Calculated properties

scandium gallium aluminum oxide (ScGa<sub>2</sub>AlO<sub>6</sub>) (R3) by DFT-PBE → volume 10 Å³/atom
Ru, (10-10) surface, d<sub>slab</sub> = 9.3 Å by PBE+rVV10L → work function 4.8 eV; vs observed: work function 4.6 eV (single crystal, (10-10) face, recommended from several methods)
rhombohedral K<sub>2</sub>O<sub>3</sub>Sn<sub>2</sub> by SCAN → theoretical band gap 1.3 eV
marcasite-type P<sub>2</sub>Ru, Co<sub>Ru</sub> center, substituted fraction x = 1/8 by SevenNet-0 (machine-learned potential) → substitution energy 0.1 eV
ordered ZnS<sub>0.5</sub>Se<sub>0.5</sub> (P3m1), neutral O<sub>i</sub> center, simulation box of 36 atoms by DFT-PBE → largest shift of a host atom 0.454 Å
yttrium indium oxide (Y<sub>5</sub>In<sub>3</sub>O<sub>12</sub>) (P1) by r2SCAN+D3(BJ) → volume 13 Å³/atom
pyrite-type RhSe<sub>2</sub>, (001) surface, d<sub>slab</sub> = 9.1 Å by DFT-PBE → surface energy 0.4 J/m2
LaIn3 (Pm-3m), (111) surface, 5.5 Å film by PET-OMAD-S (machine-learned potential) → surface energy 0.7 J/m2
orthorhombic tridymite (SiO2) (C2221), (110) surface, 8.7 Å film by HSE06@PBE → electron affinity 2.6 eV; vs observed: SiO2 (amorphous): electron affinity 0.9 eV (298 K)
Lu₂Al₂GeSi (Imm2), (100) slab, 5.9 Å film by DFT-PBEsol (remark: doubtful: the cell's symmetry or starting geometry may have kept it from a lower structure) → surface energy 1.3 J/m2
In<sub>2</sub>SSi (R3m), (11-20) surface, d<sub>slab</sub> = 6.4 Å by DFT (LDA) → ionization energy 5.1 eV
calcium bismuth oxide (CaBi<sub>2</sub>O<sub>6</sub>) (Pmn2<sub>1</sub>) by AM05 → mean electron mass 1.01 m_e
O<sub>5</sub>SbTa (Pm), neutral V<sub>O</sub> center (next to 2 Sb and 1 Ta), simulation box of 28 atoms by DFT-PBEsol → mean outward shift of the defect site's first shell of neighbours 0.029 Å, largest shift of a host atom 0.358 Å
ilmenite MgO<sub>3</sub>Sn, (0001) surface, d<sub>slab</sub> = 9.5 Å by BLYP+D3(BJ) → ionization energy 5.8 eV
epsilon-GaSe, neutral V<sub>Ga</sub> center (site 1 of 2), in-plane strain: -0.75% biaxial, plane: (0001), cell size: 32 atoms, μ_Se at the Se-rich limit by PBE+D3(BJ) (remark: doubtful) → defect formation energy 1.6 eV
HfTi2Nb2C2N3 (Imm2) by DFT-PBE → density of states within about 0.4 eV of the Fermi level 0.395 states/eV per atom
titanium molybdenum niobium sulfide (TiMo<sub>2</sub>NbS<sub>8</sub>) (P3m1), Fe<sub>Mo</sub> center (site 2 of 2), substituted fraction x = 1/6 by vdW-DF-cx (remark: doubtful: it includes the strain energy of another functional's geometry) → substitution energy 2.8 eV
ClNaO<sub>6</sub>Sr<sub>2</sub> (Fm-3m) by DFT-PBE → volume 12 Å³/atom
hafnium palladium silicide (HfPdSi), (001)-cut slab, approximately 11 Å thick, with Pb on the outermost Si sites by WC → work function 4.1 eV
ordered Ga<sub>0.5</sub>Al<sub>0.5</sub>Sb (R3m), (11-20) surface, d<sub>slab</sub> = 8.8 Å by DFT-PBE → electron affinity 4.0 eV
ordered NaTa<sub>0.5</sub>Nb<sub>0.5</sub>S<sub>3</sub> (R3) by PET-OMat-S (machine-learned potential) (remark: doubtful: the cell is unstable against strain in DFT) → elastic constant C11 81.64 GPa, elastic constant C12 42.43 GPa, elastic constant C13 32.65 GPa, elastic constant C33 61.31 GPa, elastic constant C44 1.03 GPa
aluminum niobium oxide (AlNbO<sub>4</sub>) (Cmc2<sub>1</sub>) by DFT-r2SCAN → mean electron mass 2.40 m_e
ordered Ga<sub>1.5</sub>Al<sub>1.5</sub>As<sub>1.5</sub>Sb<sub>0.5</sub>Bi (Cm), (010) surface, d<sub>slab</sub> = 6.4 Å by LAK → electron affinity 4.5 eV
ordered AlP<sub>0.2</sub>As<sub>0.4</sub>Sb<sub>0.4</sub> (Cm) by DFT-PBE → lattice constant a 13.76 Å, lattice constant b 4.156 Å, lattice constant c 10.19 Å